tetragonal CrMnRh4Ga2 intermetallic (P4/mmm) by DFT (r2SCAN) => avg. Bader charge (Cr) 1.00 e, avg. Bader charge (Mn) 0.87 e, avg. Bader charge (Rh) -0.73 e, avg. Bader charge (Ga) 0.53 e
Sc4Ni2Ga5 (P2/m) by DFT (r2SCAN) => avg. Bader charge (Sc) 1.49 e, avg. Bader charge (Ni) -1.17 e, avg. Bader charge (Ga) -0.73 e
orthorhombic Sc6RhAg5 intermetallic (Cmmm) by DFT (r2SCAN) => avg. Bader charge (Sc) 1.55 e, avg. Bader charge (Rh) -2.12 e, avg. Bader charge (Ag) -1.44 e
La4ZnSi3 (Pmm2) by DFT (r2SCAN) => avg. Bader charge (La) 1.20 e, avg. Bader charge (Zn) -0.90 e, avg. Bader charge (Si) -1.30 e
triclinic Ba13In2 intermetallic (P-1) by DFT (r2SCAN) => avg. Bader charge (Ba) 0.35 e, avg. Bader charge (In) -2.25 e
BaNi4Sb12 (Im-3) by DFT (r2SCAN) => avg. Bader charge (Ba) 1.25 e, avg. Bader charge (Ni) -0.23 e, avg. Bader charge (Sb) -0.03 e
RbK2LuV2O8 (P-3m1) by DFT (r2SCAN) => avg. Bader charge (Rb) 0.89 e, avg. Bader charge (K) 0.86 e, avg. Bader charge (Lu) 2.25 e, avg. Bader charge (V) 2.24 e, avg. Bader charge (O) -1.17 e
La3RhAl (C2/m) by DFT (r2SCAN) => avg. Bader charge (La) 0.98 e, avg. Bader charge (Rh) -1.61 e, avg. Bader charge (Al) -1.34 e
C14H19BrO4 (P21) by r2SCAN+rVV10 => avg. Bader charge (C) 0.27 e, avg. Bader charge (H) 0.04 e, avg. Bader charge (O) -1.12 e, avg. Bader charge (Br) -0.18 e
monoclinic sodium indium bromide (Na5InBr6) (C2/m) by r2SCAN+rVV10 => avg. Bader charge (Na) 0.88 e, avg. Bader charge (In) 0.70 e, avg. Bader charge (Br) -0.85 e
Ba3MoN3 (P63/m) by r2SCAN+rVV10 => avg. Bader charge (Ba) 1.24 e, avg. Bader charge (Mo) 1.22 e, avg. Bader charge (N) -1.58 e
triclinic palladium telluride (Pd12Te) (P-1) by DFT (r2SCAN) => avg. Bader charge (Pd) -0.04 e, avg. Bader charge (Te) 0.44 e
monoclinic barium zirconium tungsten nitride (BaZrWN4) (P21/m) by DFT (r2SCAN) => avg. Bader charge (Ba) 1.52 e, avg. Bader charge (Zr) 2.37 e, avg. Bader charge (W) 2.33 e, avg. Bader charge (N) -1.56 e
Ir3In2Sn2 (C2/m) by DFT (r2SCAN) => avg. Bader charge (Ir) -0.90 e, avg. Bader charge (In) 0.73 e, avg. Bader charge (Sn) 0.62 e
monoclinic indium chromium oxide (In2Cr3O8) (C2/m) by r2SCAN+U => avg. Bader charge (In) 2.00 e, avg. Bader charge (Cr) 1.93 e, avg. Bader charge (O) -1.22 e
monoclinic PdP2S6 (C2) by r2SCAN+rVV10 => avg. Bader charge (Pd) 0.59 e, avg. Bader charge (P) 1.31 e, avg. Bader charge (S) -0.54 e